Calculated properties

Compound  Space group  Case  Functional  Remark  Result
K2HfH4F2  Amm2  -  r²SCAN  -  hole mass (harmonic mean over directions) 1.776 m_e; shear modulus (Hill average) 31.26 GPa; Young's modulus (Hill average) 77.45 GPa; Poisson's ratio (Hill average) 0.239; longitudinal speed of sound in a polycrystal 4.557 km/s; transverse speed of sound in a polycrystal 2.670 km/s
Ti2WCu (110) surface  P4/mmm  8.9 Å film  WC  -  work function 4.54 eV
CdHgZn2Te3Se  Pm  -  GAM  -  bulk modulus 32 GPa
HfTi3Ni3Si5  Pm  neutral Si-on-Ti antisite (Si_Ti) (next to 3 Ni, 7 Si and 2 Ti), 24-atom cell, from the pure elements  GGA-PBEsol  doubtful: a reported test of magnetic order or of stability may not show what is said of it  formation energy 0.02 eV
FeCoNi  Pnma  -  GGA-PBEsol  -  lattice constant a 4.292 Å; lattice constant b 3.989 Å; lattice constant c 7.449 Å; density 9.037 g/cm³; mean distance to the nearest neighbour 2.443 Å; shortest distance between two atoms 2.435 Å
UAuSb2  P4/nmm  substitutional In on the Sb site (In_Sb) (8-fold site), 1 in 16  r²SCAN  doubtful: it includes the strain energy of another functional's geometry  substitution energy -0.06 eV
Sn2Ge3C  Cm  -  GGA-PBEsol  -  density of states within about 0.4 eV of the Fermi level 0.168 states/eV per atom; shear modulus (Hill average) 39.68 GPa; Young's modulus (Hill average) 99.95 GPa; Poisson's ratio (Hill average) 0.259; longitudinal speed of sound in a polycrystal 4.548 km/s; transverse speed of sound in a polycrystal 2.592 km/s
Zr2NiCu3Si4  P-4m2  substitutional Pd on the Cu site (Pd_Cu) (site 1 of 3), 1 in 12  MACE-MPA-0 (machine-learned potential)  -  substitution energy -0.67 eV
WIrRh (010) surface  P21/m  10.8 Å film  r²SCAN  -  work function 5.08 eV
wolframite-type InVO4  -  substitutional Zr on the In site (Zr_In), 1 in 4  SOGGA11  -  net spin moment of the cell 1 μB; largest spin moment on one atom 0.562 μB
FrNa2Li2CuP2  C2/m  -  GGA-PBEsol  doubtful  mean electron effective mass 0.35 electron masses
Sr2ZnAsBi  P-1  substitutional Cs on the Sr site (Cs_Sr) (3-fold site), 1 in 12  HSE06  -  substitution energy 2.63 eV
ScCu4ZnAl2  P4/mmm  neutral Cu vacancy (V_Cu), 32-atom cell  HSE06  -  density of states within about 0.4 eV of the Fermi level 0.271 states/eV per atom
Ca2Mg3La  P4/mmm  -  r²SCAN  -  formation energy -0.09 eV per atom
Pd5Al2 (001) surface  C2/c  10.7 Å film  GGA-PBEsol  -  calculated band gap 0.00 eV
WSi2C3  I-4m2  -  HSE06  -  density of states within about 0.2 eV of the Fermi level 0.400 states/eV per atom